BaCu2S2 (space group P-3m1) / r2SCAN meta-GGA / formation energy -1.04 eV atom⁻¹
Mg2Rb2AsP (space group P4mm) / G0W0@r2SCAN, before the exciton / theoretical G0W0 band gap without excitonic effects 2.62 eV
CdAg (space group P31m) / r2SCAN meta-GGA / crystal density 9.76 g/cm3 / E_compound − E_competing phases -7 meV/atom / cohesive energy (E_coh) 2.04 eV atom⁻¹ / density of states at the Fermi energy 0.22 per eV per atom
CuCs2O3 (space group C2/c) / r2SCAN meta-GGA / formation energy -0.87 eV atom⁻¹
BiBaCs (space group P6_3/mmc) / r2SCAN+rVV10 / B0 22 GPa
Au2Ca2Ge (space group C2/c) / r2SCAN meta-GGA / total magnetic moment per atom 0.00 μB per atom
NiHf3N (space group Cmcm) / r2SCAN+rVV10 / crystal density 13.18 g/cm3 / E_compound − E_competing phases -42 meV/atom / cohesive energy (E_coh) 7.07 eV atom⁻¹ / density of states at the Fermi energy 0.41 per eV per atom
SrCa2P2 (space group P-3m1) / HSEsol / formation energy -1.26 eV atom⁻¹